Simulation summary

Task: estimate the r2SCAN meta-GGA result for TaIrCo4 (F-43m) (remark: doubtful; without LO-TO splitting).
Answer: maximum zone-center phonon frequency (no LO-TO splitting) 352 cm-1